Calculations on HfNi4Al3 (space group P4/mmm) with mBEEF yield a density of electronic states g(E) within roughly 0.4 eV on either side of the Fermi level of 0.508 states/eV per atom.